Simulation summary

Al3As2InP2 (P3m1, trigonal) / PBEsol / harmonic average of the effective mass of holes over crystal directions: 0.296 mₑ
CrV3 (P4/nmm, tetragonal) / r²SCAN (remark: without LO-TO splitting) / highest optical phonon frequency at Γ: 321 cm⁻¹
Ag6AlSn3 (Cm, monoclinic) / PET-OMAD-S (machine-learned potential) / heat of formation: 0.03 eV per atom
B2Ga5InP8 (R3m, rhombohedral), +1.6% uniaxial deformation along [0001] / r²SCAN / a-axis length: 3.729 Å / c lattice constant: 75.35 Å / crystallographic density Dx: 4.023 g cm⁻³ / mean distance to the closest neighbouring atom: 2.234 Å / minimum first-shell coordination distance d_min of B: 1.970 Å / longest center-to-vertex distance in the B coordination polyhedron: 1.972 Å